Simulation summary

crystal	space group	system	theory	remark	γ_surf [J/m2]
marcasite-type ruthenium diphosphide(110) slab	#58	-	r2SCAN	-	2.01
Mo2ZrCdS6(0001) slab	#176	another cut	r2SCAN	may be polar	0.48
Ba2Sb(10-11) slab	#194	-	r²SCAN+rVV10	perhaps lowered by a distortion	0.47
Al3AuIr5Zr(001) slab	#139	-	r2SCAN	-	1.80
alpha-Ir2CeSi2(001) slab	-	-	r2SCAN	-	1.54
PtIrSi(111) slab	#62	-	r2SCAN	-	1.85
Tl2AlF5	P4/mmm	(100) surface, another cut	r²SCAN+rVV10	may be polar	0.80
Sn2Au3BaCs2(0001) slab	#166	-	PBE	-	0.28
gallium telluride (GaTe)	#194	(0001) face	r2SCAN	-	0.03
Cu3Mg2Si(0001) slab	#194	-	r2SCAN	-	1.52
CsCl-type InY(110) slab	-	-	r2SCAN	-	0.93
L10 CuAu	P4/mmm	(101) surface	r2SCAN	-	1.12